Calculated properties

We ran r²SCAN on TiMnRhPt (F4̄3m, cubic) and found that its ε2^inter(0.5 eV) is 61, its ε2^inter(0.75 eV) is 36, its ε2^inter(1 eV) is 19, its ε2^inter(1.25 eV) is 20, its ε2^inter(1.5 eV) is 22 and its ε2^inter(2 eV) is 18. When Ta3Mo (P21/m) is calculated with r²SCAN, the ε2^inter(0.5 eV) is 112, the ε2^inter(0.75 eV) is 56, the ε2^inter(1 eV) is 40, the ε2^inter(1.25 eV) is 25, the ε2^inter(1.5 eV) is 17 and the ε2^inter(2 eV) is 18. We ran r²SCAN on Ca₃Pt₂ (R3̄, rhombohedral) and found that its ε2^inter(3 eV) is 8.2 and its ε2^inter(5 eV) is 5.1. When LaMgRh₄ (F4̄3m, cubic) is calculated with r²SCAN, the ε2^inter(0.5 eV) is 71, the ε2^inter(0.75 eV) is 80, the ε2^inter(1 eV) is 70, the ε2^inter(1.25 eV) is 52, the ε2^inter(1.5 eV) is 25 and the ε2^inter(2 eV) is 19. When LaMg₈Cu₄ (I4/mmm, tetragonal) is calculated with r²SCAN, the ε2^inter(3 eV) is 9.8 and the ε2^inter(5 eV) is 3.5. When BaPdBiSb (Cmcm, orthorhombic) is calculated with r2SCAN+rVV10, the ε2^inter(0.5 eV) is 62, the ε2^inter(0.75 eV) is 34, the ε2^inter(1 eV) is 22, the ε2^inter(1.25 eV) is 16, the ε2^inter(1.5 eV) is 14 and the ε2^inter(2 eV) is 11. When Nb₃SnB₂ (P6₃/mmc, hexagonal) is calculated with r²SCAN, the ε2^inter(0.5 eV) is 27, the ε2^inter(0.75 eV) is 41, the ε2^inter(1 eV) is 26, the ε2^inter(1.25 eV) is 23, the ε2^inter(1.5 eV) is 26 and the ε2^inter(2 eV) is 19. When AgAl₇ (Fmmm, orthorhombic) is calculated with r²SCAN, the ε2^inter(0.5 eV) is 227, the ε2^inter(0.75 eV) is 107, the ε2^inter(1 eV) is 56, the ε2^inter(1.25 eV) is 31, the ε2^inter(1.5 eV) is 24 and the ε2^inter(2 eV) is 31. We ran r²SCAN on Tm2AlSi2 (Immm) and found that its ε2^inter(3 eV) is 16 and its ε2^inter(5 eV) is 9.9. We ran r²SCAN on MgZr₂Rh₅B₂ (P4/mbm, tetragonal) and found that its ε2^inter(3 eV) is 16 and its ε2^inter(5 eV) is 12. When Y₆SnAs₂S₃ (C2/m, monoclinic) is calculated with r²SCAN, the ε2^inter(0.5 eV) is 13, the ε2^inter(0.75 eV) is 6.9, the ε2^inter(1 eV) is 4.7, the ε2^inter(1.25 eV) is 4.8, the ε2^inter(1.5 eV) is 5.7 and the ε2^inter(2 eV) is 6.7. When Sr₂InGa₃Al₄ (P4̄m2, tetragonal) is calculated with r²SCAN, the ε2^inter(3 eV) is 23 and the ε2^inter(5 eV) is 4.2.